amorphous phase of InGaZnO4 (270 K/ps quench), O atom (bonded to 2 Ga and 1 Zn; 3.94 Å from the defect) at an O vacancy holding one H (charge +1; as H on metal; the missing O was bonded to 2 In, 1 Ga and 1 Zn; nearest metals Ga at 1.8 Å, In at 2.2 Å, In at 2.3 Å, Zn at 2.4 Å and In at 3.6 Å) / LAK on r2SCAN geometries (remark: such values missed their lab check; a learned potential made the glass) / NQCC C_Q for ¹⁷O: 5.31 MHz